First-principles data

formula	space group	case	theory	remark	result	expt.
tetragonal SrAu2Ga2	P4/nmm, tetragonal	at 2 GPa	HSEsol+SOC	-	density of states within about 0.2 eV of the Fermi level 0.346 states/eV per atom	-
tetragonal Ni2AuZn	I4/mmm, tetragonal	-	PET-OMat-S (machine-learned potential)	-	bulk modulus 155 GPa	-
C12H16NiO2S8	P-1	at 2 GPa	rVV10	doubtful	electron effective mass 2.09 m_e	-
CdSnO2	Pmm2	-	HISS	doubtful	electron effective mass 0.36 m_e	-
tetragonal AgPtCuAl5	P4mm, tetragonal	+0.75% uniaxial strain along [001]	SevenNet-l3i5 (machine-learned potential)	-	energy relative to the unstrained cell 0.181 meV/atom; uniaxial stress, positive in tension 0.495 GPa	-
hexagonal Mn3Ge	P63/mmc, hexagonal	at 16 GPa	DFT (LDA)	-	magnetic moment 0.78 μB/atom	Mn3Ge (D0_22, I4/mmm) at ambient pressure: saturation moment per atom 0.23 μB (298 K, composition Mn3.4Ge)
tetragonal Mn3Pt	P-4m2, tetragonal	+1.5% biaxial strain in the (100) plane	PBEsol+DMFT	-	largest lasting moment of a d shell in the paramagnet 3.144 μB; largest instantaneous moment of a d shell 3.410 μB	-
monoclinic PdAuAg2Bi6	P2, monoclinic	-	DFT-r2SCAN	-	density of states within about 0.2 eV of the Fermi level 0.403 states/eV per atom	-
monoclinic MgZn2InGaO6	Pm, monoclinic	+1.5% biaxial strain in the (001) plane	mBJ	-	electron effective mass 0.38 m_e	-
In3Al2N3Sb2	Imm2	-	PET-OMat-S (machine-learned potential)	-	lowest optical phonon at the zone centre (negative if imaginary) 10.11 cm⁻¹	-
orthorhombic La3LuCu4Sn2	Amm2, orthorhombic	-	PET-OMat-S (machine-learned potential)	-	shear modulus (Hill average) 21.99 GPa; Young's modulus (Hill average) 58.91 GPa; Poisson's ratio (Hill average) 0.340; longitudinal speed of sound in a polycrystal 3.418 km/s; transverse speed of sound in a polycrystal 1.685 km/s; elastic Debye temperature 197.4 K	-
hexagonal ScTa5	P-62m, hexagonal	at 1 GPa	DFT-r2SCAN	-	density of states within about 0.2 eV of the Fermi level 1.099 states/eV per atom; enthalpy relative to the Cm structure 75.38 meV/atom	-
K2TeI2Br2	Pmmn	-	PET-OMAD-S (machine-learned potential)	-	shear modulus (Hill average) 6.30 GPa; Young's modulus (Hill average) 16.07 GPa; highest zone-centre vibration of the computed cell 166.5 cm⁻¹; energy relative to the Fmmm order 4.488 meV/atom; Poisson's ratio (Hill average) 0.275; longitudinal speed of sound in a polycrystal 2.301 km/s	-
Ru3Rh2Co2	R-3m	-	DFT-PBEsol	-	formation energy 0.13 eV/atom	-
TiVNi8	Pmmm	-	SG4	-	volume 11.0 Å³/atom	-
monoclinic PdHCl6	C2/m, monoclinic	-	rev-vdW-DF2	-	density of states within about 0.2 eV of the Fermi level 1.288 states/eV per atom	-